As4Se3 in Pnma | HSE06 | theoretical minimum direct band gap: 2.04 eV
strontium tungstate in No. 125 | HSE06 | theoretical minimum direct band gap: 5.36 eV
Sr5La6Nb4O24 in No. 88 | HSE06 | theoretical minimum direct band gap: 4.68 eV | theoretical energy gap including spin-orbit interaction: 4.67 eV | ρ: 6.06 g/cm³ | E_hull (compound itself excluded from the hull): 23 meV per atom
InSiS3 in No. 162 | HSE06 | theoretical minimum direct band gap: 3.00 eV | theoretical energy gap including spin-orbit interaction: 2.56 eV | ρ: 3.13 g/cm³ | E_hull (compound itself excluded from the hull): 45 meV per atom
K2Pb3(CO3)3F2 in No. 194 | HSE06 | theoretical minimum direct band gap: 5.02 eV
Gd3InO6 in No. 206 | HSE06 | theoretical minimum direct band gap: 3.71 eV
Cr2TeO6 in P42/mnm | HSE06 | theoretical minimum direct band gap: 3.47 eV | theoretical energy gap including spin-orbit interaction: 3.48 eV
MgIn2O4 in P4122 | HSE06 | theoretical minimum direct band gap: 3.08 eV | theoretical energy gap including spin-orbit interaction: 3.06 eV